According to VASP (PBEsol), Cu Σ5(310) with C has an interfacial separation energy of 2.91 J/m2, a grain boundary segregation energy of -0.782 eV per solute, a segregation energy of the least favorably bound solute of -0.782 eV and a grain-boundary expansion eGB of 0.524 Å.

According to r2SCAN meta-GGA, K2NaInBr6 [P21/c] has a self-trapping energy for holes of 0.91 eV and a hole polaron level depth (ε_pol − E_VBM) of 2.53 eV.

At the r2SCAN meta-GGA level, Sr2Ca(BO3)2 [C2/m] shows a magnetic moment per atom of 0.00 μB/atom.

At the r2SCAN meta-GGA level, RbYZnSe₃ [Cmcm, No. 63] shows a magnetic moment per atom of 0.00 μB/atom.

According to learned potential, on a structure that it relaxed and DFT didn't, the (010) surface of Cr3GeC [Cmcm] has an E_ads(C) from an ML potential on its own relaxed geometry without DFT relaxation of 0.62 eV.

According to DFT (PBEsol), TiC/HfO₂/SiO₂ MOS structure (t_HfO₂ = 2.1 nm, t_SiO₂ = 0.5 nm) containing 3 oxygen-plane and 4 contact-plane vacancies plus 1 second-plane O has an interfacial separation energy of 9.39 J/m2.

At the r2SCAN meta-GGA level, GdHSe [P-6m2, No. 187] shows a highest magnetic moment on any atom of 6.86 Bohr magnetons, a volume magnetization μ0M of 0.00 T and an energy of the lowest non-ferromagnetic order relative to the ferromagnetic state of -4 meV per magnetic atom.

According to r2SCAN meta-GGA, ZrPd₂P₂ [P-3m1, No. 164] has a mass density of 7.34 g/cm3, a decomposition energy ΔEd (compound minus competing phases) of 25 meV per atom, a cohesive energy of 5.03 eV/atom and a Fermi-level density of states of 0.66 per eV per atom.

According to BEEF-vdW against the same mixture, Y₂PdAg [Fm-3m, No. 225] (compare: mixture) has a formation energy from competing phases (BEEF-vdW) of 24 meV per atom.

According to HSE06, with the vacuum from r²SCAN+rVV10, a KHg₂(SO₃)Cl₃(100) slab [Cmc2₁, No. 36] has an ionization potential from the HSE06 hybrid functional of 7.63 eV and a hybrid-functional (HSE06) electron affinity at the most stable facet of 3.57 eV.

At the RPBE level, the (131) surface of LaNiGa2 [Cmcm] (remark: on (131), nearest to Ga) shows a DFT-RPBE N₂ dissociation barrier starting from the gas-phase molecule of 0.93 eV, a RPBE energy barrier for N₂ dissociation from the molecularly adsorbed state of 1.29 eV and a RPBE energy of the N₂ dissociation transition state relative to the gas-phase molecule and clean surface of 0.93 eV.

According to DFT (PBE), MgBeSi [P6₃/mmc, No. 194] has a formation enthalpy of 0.01 eV/atom.

At the DFT (PBE) level, K₂Cu₃Se₃ [P4/nmm, No. 129] shows a formation enthalpy of -0.55 eV/atom.

According to r2SCAN meta-GGA, RhSn4 [Ccce] has a mass density of 8.26 g/cm3, a decomposition energy ΔEd (compound minus competing phases) of 41 meV per atom, a cohesive energy of 3.90 eV/atom and a Fermi-level density of states of 0.40 per eV per atom.

At the DFT code (r²SCAN) level, ZnTe, doped with 10^20.3 cm⁻³ Li, grown at 1000 °C with anion share 1 shows a log₁₀(p/cm⁻³) of 20.27, a common logarithm of the solubility per cubic centimeter of 20.75 and a chemical-potential supersaturation of -0.159 eV.

At the HSE06+D3 level, Tl₃AsTeS₂ [P2₁2₁2₁, No. 19] shows a magnetic moment per atom of 0.00 μB/atom.

At the r2SCAN meta-GGA level, RhB [P-6m2, No. 187] shows an atomic volume of 10.4 Å^3/atom.

According to r2SCAN meta-GGA, WO2I2 [Imm2] has a magnetic moment per atom of 0.00 μB/atom.

According to r2SCAN meta-GGA, Ba2TeO5 [Pnma] (no spin) has a mass density of 6.45 g/cm3 and a cohesive energy of 4.88 eV/atom.

At the r2SCAN meta-GGA level, Th₂Zn₃Sb₃N₂ [Imm2, No. 44] shows a magnetic moment per atom of 0.00 μB/atom.

At the HSE06 hybrid DFT level, Ca(NH₂)₂ [C2/m, No. 12] shows a theoretical band gap of 4.11 eV.

At the r2SCAN meta-GGA level, the (101) surface of BaMg2Si2 [I4/mmm] shows an electron work function of 1.93 eV.

According to RPBE, the (11-21) surface of TbPdAl [P-62m] has a ΔE_N (RPBE) of -1.25 eV.

At the r2SCAN meta-GGA level, Au₂TlP₂ [Cmcm, No. 63] shows an atomic volume of 21.2 Å^3/atom.

At the r2SCAN meta-GGA level, Nd₂BeTiO₆ [R-3, No. 148] shows a formation enthalpy of -3.37 eV/atom.

According to r2SCAN meta-GGA, PuMg2Ni2 [Pmmn] has an atomic volume of 18.6 Å^3/atom.

At the VASP (PBEsol with hybrid band edges) level, GaAs, doped with 10^19.35 cm⁻³ Zn, grown at 800 °C with anion share 0.55 shows a log₁₀(p/cm⁻³) of 19.35, a log₁₀ of the charge carried by compensating defects in e per cm³ of 16.2 and a chemical-potential supersaturation of -0.272 eV.

At the r²SCAN+rVV10 level, Ga₂SnO₄Cl₂ [C2/m, No. 12] shows a conduction-band effective mass of 0.41 m_0.

At the r²SCAN+rVV10, averaged at 300 K level, InAlF₆ [R-3, No. 148] shows an average hole effective mass of 6.41 m_0.

At the HSE06+D3 level, TlBi₂O₂Cl₅ [C2/m, No. 12] shows a formation enthalpy of -1.13 eV/atom.

At the DFT (PBE) level, hcp Rh shows a magnetic moment per atom of 0.00 μB/atom.

At the r²SCAN+rVV10 level, a NaTh₄Co₄(001) slab [Pmmn, No. 59] (spin polarization neglected) shows a surface formation energy of 0.30 J/m2.